DFT results

We ran DFT-r2SCAN on SrCu2P2 in I4/mmm (on the lattice of SrCu2As2) and found that its mean distance to the nearest neighbour is 2.600 Å and its mean distance from the P site to its 4 nearest neighbours is 2.420 Å.